Computed values

formula; system; functional; remark; infrared intensity (per cell, field normal to the surface) [km/mol]
SiO₂(101) (α-cristobalite, 4.9 single silanols/nm²); "band of the bend of OH bonded to Si (mixed with the Si-O stretch of OH bonded to Si; motion of the slab's own bonds; 2 modes per cell) at the reacting site before the step O-H* + SiMe3(NMe2) → O-SiMe3* + HNMe2, 1.6 nm² cell"; HSE06-D3(BJ); not checked against measurements; 1.4